a-(In2O3)0.449(HfO2)0.435(SnO2)0.116 was studied in r²SCAN+rVV10 (remark: a learned potential made the glass), where its ρ equals 7.603 g/cm³, its modulus of elasticity equals 124 GPa, its average coordination number of the cations equals 5.89, its average bond length d_avg equals 2.138 Å and its formation energy relative to the pure elements equals -2.41 eV/atom. Within r2SCAN, a-(SiO2)0.648(Al2O3)0.136(ZrO2)0.216 (remark: a learned potential made the glass) is found to have a zero-frequency dielectric constant of 6.53. amorphous N37Si30H27O6 at 2.627 g/cm³ was studied in r²SCAN+rVV10 (remark: a learned potential made the glass), where its modulus of elasticity equals 156 GPa, its average bond length d_avg equals 1.742 Å, its formation energy relative to the pure elements equals -0.926 eV/atom and its pressure (p) equals 4.0 GPa. a-(Y2O3)0.613(ZrO2)0.274(SiO2)0.113 was studied in r²SCAN+rVV10 (remark: a learned potential made the glass), where its ρ equals 5.101 g/cm³, its modulus of elasticity equals 125 GPa, its average coordination number of the cations equals 6.21, its average bond length d_avg equals 2.240 Å and its formation energy relative to the pure elements equals -3.76 eV/atom. a-Ge25Sb20Te24Se31 was studied in r²SCAN with HSE06's shift (remark: a learned potential made the glass), where its index of refraction (n) for 1550 nm light equals 4.028. Within r2SCAN, a-Ge20Te21Se59 (remark: a learned potential made the glass) is found to have a zero-frequency dielectric constant of 11.5. Within r²SCAN+rVV10, a-Ge50Te50 (at.%) (remark: a learned potential made the glass) is found to have a ρ of 5.531 g/cm³, a modulus of elasticity of 29.5 GPa, a mean coordination number of 3.02 and a formation energy relative to the pure elements of 0.0656 eV/atom. a-(In2O3)0.527(MgO)0.397(WO3)0.076 was studied in r²SCAN with HSE06's shift (remark: a learned potential made the glass), where its computed E_Tauc equals 2.74 eV and its index of refraction (n) for 633 nm light equals 2.065. amorphous Hf63Mg22Si15 oxide was studied in r²SCAN with HSE06's shift (remark: a learned potential made the glass), where its computed E_Tauc equals 5.64 eV and its index of refraction (n) for 633 nm light equals 1.929. Within r2SCAN, amorphous Co61B34Fe5 (remark: a learned potential made the glass) is found to have a ρ of 7.885 g/cm³, a mean coordination number of 11.8, an average bond length d_avg of 2.331 Å and a formation energy relative to the pure elements of -0.0298 eV/atom. Within r2SCAN, a-(HfO2)0.703(Al2O3)0.099(ZrO2)0.132(SiO2)0.066 (remark: a learned potential made the glass) is found to have a zero-frequency dielectric constant of 17.2. Within r²SCAN+rVV10, amorphous B-Zn-P-O (cation ratio B:Zn:P = 44:39:17) (remark: a learned potential made the glass) is found to have a ρ of 3.346 g/cm³, a modulus of elasticity of 53.5 GPa, an average coordination number of the cations of 3.79, an average bond length d_avg of 1.685 Å and a formation energy relative to the pure elements of -2.21 eV/atom. Within r2SCAN, a-Hf0.62Sr0.38O1.178N0.295 (remark: a learned potential made the glass) is found to have a zero-frequency dielectric constant of 16.3. a-(ZnO)0.699(Al2O3)0.075(SiO2)0.14(SnO2)0.086 was studied in r²SCAN+rVV10 (remark: a learned potential made the glass), where its ρ equals 4.892 g/cm³, its modulus of elasticity equals 102 GPa, its average coordination number of the cations equals 4.37, its average bond length d_avg equals 1.933 Å and its formation energy relative to the pure elements equals -2.08 eV/atom. a-Sb58Te42 was studied in r²SCAN with HSE06's shift (remark: a learned potential made the glass; this method failed a lab check: Tauc gap, between like materials), where its computed E_Tauc equals 0.410 eV. Within r²SCAN with HSE06's shift, a-(SnO2)0.559(HfO2)0.215(Ga2O3)0.075(WO3)0.151 (remark: a learned potential made the glass) is found to have a computed E_Tauc of 3.75 eV and an index of refraction (n) for 633 nm light of 2.017. Within r²SCAN with HSE06's shift, amorphous Ge23Sb22Se29S26 (remark: a learned potential made the glass) is found to have an index of refraction (n) for 1550 nm light of 3.072. Within r²SCAN+rVV10, amorphous Hf59La32Sr9 oxide (remark: a learned potential made the glass) is found to have a ρ of 7.799 g/cm³, a modulus of elasticity of 109 GPa, an average coordination number of the cations of 6.55, an average bond length d_avg of 2.290 Å and a formation energy relative to the pure elements of -3.73 eV/atom. Within r²SCAN with HSE06's shift, a-(SiO2)0.857(K2O)0.143 (remark: a learned potential made the glass) is found to have a computed E_Tauc of 6.33 eV and an index of refraction (n) for 633 nm light of 1.467. a-(Ta2O5)0.429(PbO)0.471(SiO2)0.1 was studied in r2SCAN (remark: a learned potential made the glass), where its zero-frequency dielectric constant equals 16.7. Within r²SCAN+rVV10, a-(ZnO)0.563(Ga2O3)0.149(WO3)0.161(SnO2)0.126 (remark: a learned potential made the glass) is found to have a ρ of 6.024 g/cm³, a modulus of elasticity of 94.3 GPa, an average coordination number of the cations of 4.70, an average bond length d_avg of 1.953 Å and a formation energy relative to the pure elements of -1.86 eV/atom. a-Si38C35O6H21 (2.064 g/cm3) was studied in r2SCAN (remark: a learned potential made the glass), where its zero-frequency dielectric constant equals 7.04. Within r²SCAN+rVV10, a-(WO3)0.17(Nb2O5)0.064(TeO2)0.766 (remark: a learned potential made the glass) is found to have a ρ of 5.668 g/cm³, a modulus of elasticity of 46.2 GPa, an average coordination number of the cations of 4.46, an average bond length d_avg of 1.946 Å and a formation energy relative to the pure elements of -1.55 eV/atom. amorphous Ga30Mg30Al20Zn20 oxide was studied in r²SCAN with HSE06's shift (remark: a learned potential made the glass), where its index of refraction (n) for 633 nm light equals 1.780.